Calculated properties

Calculations on the gas-phase reaction Sn(OMe)2 → Sn(OMe) + OMe with r2SCAN-D4//PBE0-D3(BJ) (remark: not checked against measurements) yield a bond dissociation energy at 298 K (as an enthalpy) of 325.0 kJ mol⁻¹.
With PBE0-D3(BJ), we obtain for the gas-phase reaction Pd(allyl)(hfac) → Pd(allyl) + hfac (hfac: hexafluoroacetylacetonato) (remark: not checked against measurements) a bond dissociation energy at 298 K (as an enthalpy) of 411.0 kJ mol⁻¹ and a reaction entropy at a temperature of 298 K and a pressure of 1 bar of 228 J/(mol K).
With r2SCAN-D4//PBE0-D3(BJ), we obtain for the gas-phase reaction SnMe4 → SnMe3 + Me a bond dissociation energy at 298 K (as an enthalpy) of 266.1 kJ mol⁻¹.
Calculations on the gas-phase reaction Co(CO)2(NO)(N2) → Co(CO)(NO)(N2) + CO with PBE0-D3(BJ) (remark: this method missed its lab check; the functionals disagree widely) yield a bond dissociation energy at 298 K (as an enthalpy) of 134.6 kJ mol⁻¹ and a reaction entropy at a temperature of 298 K and a pressure of 1 bar of 161 J/(mol K).
Calculations on the gas-phase reaction Pt(C2H4)(CO)3 → Pt(CO)3 + C2H4 with r2SCAN-D4//PBE0-D3(BJ) (remark: not checked against measurements) yield a bond dissociation energy at 298 K (as an enthalpy) of 34.5 kJ mol⁻¹.
With PBE0-D3(BJ), we obtain for the gas-phase reaction Co(CO)2(NO)(OH2) → Co(CO)2(NO) + H2O (remark: this method missed its lab check) a bond dissociation energy at 298 K (as an enthalpy) of 51.5 kJ mol⁻¹ and a reaction entropy at a temperature of 298 K and a pressure of 1 bar of 132 J/(mol K).
With r2SCAN-D4//PBE0-D3(BJ), we obtain for the gas-phase reaction TaCl(NMe2)4 → Ta(NMe2)4 + Cl a bond dissociation energy at 298 K (as an enthalpy) of 432.7 kJ mol⁻¹.
Calculations on the gas-phase reaction SiCl2(NH3) → SiCl2 + NH3 with r2SCAN-D4//PBE0-D3(BJ) (remark: not checked against measurements) yield a bond dissociation energy at 298 K (as an enthalpy) of 92.3 kJ mol⁻¹.
With r2SCAN-D4//PBE0-D3(BJ), we obtain for the gas-phase reaction SiCl(OMe)3 → Si(OMe)3 + Cl a bond dissociation energy at 298 K (as an enthalpy) of 490.8 kJ mol⁻¹.
With ωB97M(2)//PBE0-D3(BJ), we obtain for the gas-phase reaction GaEt3(CO) → GaEt3 + CO (remark: this method missed its lab check) a bond dissociation energy at 298 K (as an enthalpy) of 19.7 kJ mol⁻¹.
With ωB97M(2)//PBE0-D3(BJ), we obtain for the gas-phase reaction Sn(iPr-amd)2 → Sn(iPr-amd) + iPr-amd (iPr-amd: N,N'-diisopropylacetamidinato) (remark: not checked against measurements) a bond dissociation energy at 298 K (as an enthalpy) of 312.1 kJ mol⁻¹.
Calculations on the gas-phase reaction GeH2Cl2 → GeHCl2 + H with CCSD(T)//PBE0-D3(BJ) yield a bond dissociation energy at 298 K (as an enthalpy) of 344.5 kJ mol⁻¹.
With CCSD(T)//PBE0-D3(BJ), we obtain for the gas-phase reaction AlMeCl2(PH3) → AlMeCl2 + PH3 a bond dissociation energy at 298 K (as an enthalpy) of 57.9 kJ mol⁻¹.
Calculations on the gas-phase reaction In(dmae)3 → In(dmae)2 + dmae (dmae: 2-dimethylaminoethoxo) with ωB97M(2)//PBE0-D3(BJ) (remark: not checked against measurements) yield a bond dissociation energy at 298 K (as an enthalpy) of 351.2 kJ mol⁻¹.
Calculations on the gas-phase reaction GeMe3(nBu) → GeMe3 + nBu with ωB97M-V//PBE0-D3(BJ) yield a bond dissociation energy at 298 K (as an enthalpy) of 322.8 kJ mol⁻¹, a ΔG (298 K, 1 bar) of 265 kJ mol⁻¹, a ΔG (500 K, 1 bar) of 224 kJ mol⁻¹ and a ΔG (700 K, 1 bar) of 183 kJ mol⁻¹.
With ωB97M(2)//PBE0-D3(BJ), we obtain for the gas-phase reaction AsCl2(NMe2) → AsCl2 + NMe2 (remark: not checked against measurements) a bond dissociation energy at 298 K (as an enthalpy) of 262.4 kJ mol⁻¹.
Calculations on the gas-phase reaction BeH2 → BeH + H with ωB97M-V//PBE0-D3(BJ) (remark: not checked against measurements) yield a bond dissociation energy at 298 K (as an enthalpy) of 405.5 kJ mol⁻¹, a ΔG (298 K, 1 bar) of 371 kJ mol⁻¹, a ΔG (500 K, 1 bar) of 347 kJ mol⁻¹ and a ΔG (700 K, 1 bar) of 322 kJ mol⁻¹.
Calculations on the gas-phase reaction Cr(CO)4 → Cr(CO)3 + CO with r2SCAN-D4//PBE0-D3(BJ) (remark: this method missed its lab check; a ground state's spin is unsure) yield a bond dissociation energy at 298 K (as an enthalpy) of 198.2 kJ mol⁻¹.
Calculations on the gas-phase reaction SnH3(NHtBu) → SnH3 + NHtBu with r2SCAN-D4//PBE0-D3(BJ) (remark: not checked against measurements) yield a bond dissociation energy at 298 K (as an enthalpy) of 257.4 kJ mol⁻¹.
Calculations on the gas-phase reaction Al(CF3)Cl2 → Al(CF3)Cl + Cl with PBE0-D3(BJ) (remark: not checked against measurements) yield a bond dissociation energy at 298 K (as an enthalpy) of 472.0 kJ mol⁻¹ and a reaction entropy at a temperature of 298 K and a pressure of 1 bar of 132 J/(mol K).
Calculations on the gas-phase reaction FeCpI(CO)2 → FeCp(CO)2 + I with PBE0-D3(BJ) yield a bond dissociation energy at 298 K (as an enthalpy) of 188.4 kJ mol⁻¹ and a reaction entropy at a temperature of 298 K and a pressure of 1 bar of 143 J/(mol K).
With r2SCAN-D4//PBE0-D3(BJ), we obtain for the gas-phase reaction Rh(MeCp)(cod) → Rh(MeCp) + cod (cod: 1,5-cyclooctadiene) (remark: not checked against measurements) a bond dissociation energy at 298 K (as an enthalpy) of 385.8 kJ mol⁻¹.
With ωB97M-V//PBE0-D3(BJ), we obtain for the gas-phase reaction BMe2(NEtMe) → BMe(NEtMe) + Me (remark: not checked against measurements) a bond dissociation energy at 298 K (as an enthalpy) of 434.1 kJ mol⁻¹, a ΔG (298 K, 1 bar) of 383 kJ mol⁻¹, a ΔG (500 K, 1 bar) of 348 kJ mol⁻¹ and a ΔG (700 K, 1 bar) of 313 kJ mol⁻¹.
Calculations on the gas-phase reaction SiCl2(NH2Me) → SiCl2 + MeNH2 with ωB97M-V//PBE0-D3(BJ) (remark: not checked against measurements) yield a bond dissociation energy at 298 K (as an enthalpy) of 107.1 kJ mol⁻¹, a ΔG (298 K, 1 bar) of 61 kJ mol⁻¹, a ΔG (500 K, 1 bar) of 29 kJ mol⁻¹ and a ΔG (700 K, 1 bar) of -2 kJ mol⁻¹.
With CCSD(T)//PBE0-D3(BJ), we obtain for the gas-phase reaction NbCl4(SMe) → NbCl4 + SMe (remark: not checked against measurements) a bond dissociation energy at 298 K (as an enthalpy) of 205.2 kJ mol⁻¹.
With r2SCAN-D4//PBE0-D3(BJ), we obtain for the gas-phase reaction HfF(NMe2)3 → HfF(NMe2)2 + NMe2 (remark: not checked against measurements) a bond dissociation energy at 298 K (as an enthalpy) of 363.2 kJ mol⁻¹.
Calculations on the gas-phase reaction YI → Y + I with ωB97M-V//PBE0-D3(BJ) (remark: not checked against measurements) yield a bond dissociation energy at 298 K (as an enthalpy) of 342.3 kJ mol⁻¹, a ΔG (298 K, 1 bar) of 314 kJ mol⁻¹, a ΔG (500 K, 1 bar) of 294 kJ mol⁻¹ and a ΔG (700 K, 1 bar) of 273 kJ mol⁻¹.
With ωB97M(2)//PBE0-D3(BJ), we obtain for the gas-phase reaction XeF2 → XeF + F (remark: not checked against measurements) a bond dissociation energy at 298 K (as an enthalpy) of 238.4 kJ mol⁻¹.
Calculations on the gas-phase reaction Ti(C5Me5)Br3 → Ti(C5Me5)Br2 + Br with ωB97M-V//PBE0-D3(BJ) (remark: the functionals disagree widely) yield a bond dissociation energy at 298 K (as an enthalpy) of 272.5 kJ mol⁻¹, a ΔG (298 K, 1 bar) of 229 kJ mol⁻¹, a ΔG (500 K, 1 bar) of 200 kJ mol⁻¹ and a ΔG (700 K, 1 bar) of 171 kJ mol⁻¹.
Calculations on the gas-phase reaction InMe2(NEt2) → InMe(NEt2) + Me with PBE0-D3(BJ) (remark: not checked against measurements) yield a bond dissociation energy at 298 K (as an enthalpy) of 256.6 kJ mol⁻¹ and a reaction entropy at a temperature of 298 K and a pressure of 1 bar of 156 J/(mol K).
With CCSD(T)//PBE0-D3(BJ), we obtain for the gas-phase reaction Al(GeH3)Cl2 → AlCl2 + GeH3 (remark: not checked against measurements) a bond dissociation energy at 298 K (as an enthalpy) of 290.8 kJ mol⁻¹.
Calculations on the gas-phase reaction ScMe3 → ScMe2 + Me with ωB97M-V//PBE0-D3(BJ) (remark: not checked against measurements) yield a bond dissociation energy at 298 K (as an enthalpy) of 286.1 kJ mol⁻¹, a ΔG (298 K, 1 bar) of 249 kJ mol⁻¹, a ΔG (500 K, 1 bar) of 222 kJ mol⁻¹ and a ΔG (700 K, 1 bar) of 195 kJ mol⁻¹.